DFT results

| Compound | Space group | Method | Result |
|---|---|---|---|
| Co2Ni3Pt4 | C2/m | r2SCAN | Fermi-level density of states g(EF) in the presence of SOC 0.80 per eV per atom; cohesive energy including spin-orbit coupling 4.91 eV/atom |
| TaWMo6 | P4/mmm | r2SCAN | Fermi-level density of states g(EF) in the presence of SOC 0.41 per eV per atom |
| PtAg2NaBr8 | P2/m | r2SCAN+rVV10 | Fermi-level density of states g(EF) in the presence of SOC 0.37 per eV per atom |
| La2Ir4AuGe3 | P-4m2 | r2SCAN | Fermi-level density of states g(EF) in the presence of SOC 0.50 per eV per atom |
| RuPb2CaO6 | R-3 | r2SCAN | Fermi-level density of states g(EF) in the presence of SOC 0.20 per eV per atom |
| IrScSrO6 | P312 | r2SCAN | Fermi-level density of states g(EF) in the presence of SOC 0.50 per eV per atom |
| Pd2Pt5Al | Pbam | r2SCAN | Fermi-level density of states g(EF) in the presence of SOC 1.01 per eV per atom |
| BiMg2CaN | P4/mmm | r2SCAN | Fermi-level density of states g(EF) in the presence of SOC 0.003 per eV per atom |
| Ga4Cu3PtLa2 | P-4m2 | r2SCAN | Fermi-level density of states g(EF) in the presence of SOC 0.59 per eV per atom |
| Bi4HfScCa2 | P2/m | r2SCAN+rVV10 | Fermi-level density of states g(EF) in the presence of SOC 0.24 per eV per atom |
| IrSn4 | P3121 | r2SCAN | Fermi-level density of states g(EF) in the presence of SOC 0.25 per eV per atom |
| Y4Bi2AsS | P2/m | r2SCAN+rVV10 | Fermi-level density of states g(EF) in the presence of SOC 0.29 per eV per atom |